DFT results

r2SCAN+rVV10 run on InGaP₂ (100) [zincblende (110)] on Mg₃Sb₂ (0001) finished: separation work = 1.05 J m-2, minimum distance across the interface d_min = 2.48 Å, potential step due to the interface dipole = 1.35 eV